Calculated properties

compound, space group, measured, method, shear modulus G [GPa], E [GPa], Poisson ratio, crystal density [g/cm3], bulk modulus (K) [GPa], universal anisotropy
Ni3GaAl2, P4/mmm, -, r²SCAN, 73.3, 193, 0.32, 7.04, 178, 2.4
La2Ni3AgGa4, P-4m2, -, r²SCAN, 21.5, 60.2, 0.40, 7.65, 101, 5.0
ordered In0.75Al0.25N, Cm, -, r²SCAN, 67.8, 177, 0.31, 6.26, 154, 0.10
TiCr2Mn3, P4/mmm, -, r²SCAN, 65.1, 154, 0.18, 6.17, 80.0, 0.57
ordered In0.5Ga0.5N, Pmc2_1, -, r²SCAN, 78.1, 202, 0.30, 6.61, 165, 0.12
CaMoO3, P2_1/c, "CaMoO3 (perovskite type, Pnma): density 5.171 g/cm³ (X-ray cell volume)", r2SCAN+U, 85.8, 222, 0.29, 5.10, 179, 0.50
Mn2Ir, Pnma, -, r²SCAN, 102, 251, 0.23, 12.1, 157, 0.74
MgRuAs, Pnma, -, r²SCAN, 53.8, 143, 0.33, 6.89, 136, 0.45
Ca3Al4Sn2, P-62m, -, r²SCAN, 31.6, 79.1, 0.25, 3.61, 52.8, 0.13
CaLaAl, P6_3/mmc, -, r²SCAN, 28.6, 69.2, 0.21, 3.77, 39.5, 0.15
W3MoTe2Se4S2, P3m1, -, r2SCAN+rVV10, 36.9, 89.4, 0.21, 8.41, 39.9, 4.1
Cr2TiO5, Cmcm, -, r2SCAN+U, 94.0, 242, 0.29, 4.35, 189, 0.82
V13Rh3, Amm2, -, r²SCAN, 81.8, 218, 0.33, 7.63, 220, 0.15
Bi2O2(SO3), P1, -, r²SCAN, 32.3, 79.5, 0.23, 7.58, 47.6, 0.74
MgNiCo2O6, P-1, -, r2SCAN+U, 74.9, 183, 0.22, 4.86, 98.2, 1.0
Au(SeO3)Cl, P-1, -, r2SCAN+rVV10, 11.0, 29.0, 0.32, 5.67, 21.6, 3.1